An O atom (bonded to 1 In and 2 Ga; 2.57 Å from the defect) at an O vacancy holding two H (charge 0; as two H on metals; the missing O was bonded to 2 Ga and 1 Zn; nearest metals Ga at 1.7 Å, Ga at 1.9 Å, Zn at 3.4 Å, In at 3.9 Å and Ga at 4.1 Å) in amorphous InGaZnO4 of low density (5.24 g/cm³) was studied in LAK on r2SCAN geometries (remark: such values missed their lab check; a learned potential made the glass), where its ¹⁷O QCC (C_Q) equals 5.74 MHz.

AlRu [Pm-3m, cubic] ([100] tensile test at a constant confining pressure of 4 GPa, other stresses relaxed, stress and strain measured from the hydrostatically compressed state) was studied in DFT (PBEsol), where its Cauchy stress at 15% tensile strain equals 24.8 GPa, its Cauchy stress at 16.2% tensile strain equals 24.4 GPa and its Cauchy stress at 17.5% tensile strain equals 23.2 GPa.

Within PBEsol+SOC + Landauer transport, the Σ5 (310)[001] symmetric tilt grain boundary in C11b WSi2 (remark: the same calculation in r2SCAN missed its lab check on pure metals' clean boundaries; sensitive to the cell, as the crystal has few channels; may not be converged) is found to have an ASR (area-specific resistance) of 9.45 fΩ m², an average probability of electron reflection of 55.6 % and a Landauer conductance divided by cross-sectional area of 0.05886 ×10¹⁵ S/m².

the gas-phase reaction PEt3 + H2O → PEt2(OH) + C2H6 was studied in ωB97M-V//PBE0-D3(BJ) (remark: not checked against measurements; the barrier from the reactants' complex may be much higher), where its enthalpy of activation at 298 K (one step, relative to separated reactants) equals 303.7 kJ/mol, its apparent Gibbs free energy barrier of the single step at 298 K and 1 bar, relative to infinitely separated reactants equals 347 kJ/mol, its apparent Gibbs free energy barrier of the single step at 500 K and 1 bar, relative to infinitely separated reactants equals 377 kJ/mol and its apparent Gibbs free energy barrier of the single step at 700 K and 1 bar, relative to infinitely separated reactants equals 406 kJ/mol.